DFT results

Calculations on a Nb dopant on a Mo site (site 2 of 4) in ordered MoS0.75Se1.25 [P3m1, no. 156] (sublattice concentration 1/12) with r2SCAN+D3(BJ) yield a substitution energy of -0.70 eV.

With MACE-MPA-0 (machine-learned potential), we obtain for Ga substituting for Si (site 7 of 8) in SiGe [P21] (1 in 16) a substitution energy of 0.15 eV.

Calculations on an O dopant on a N site in CaGaN [P4/nmm, no. 129] (sublattice concentration 1/8) with PBEsol yield a substitution energy of -3.47 eV.

Calculations on a B dopant on a Si site (next to 4 Si) in GeSi2 [P3m1, no. 156] (sublattice concentration 1/36) with PBE (remark: doubtful: it includes the strain energy of another functional's geometry) yield a substitution energy of 0.77 eV.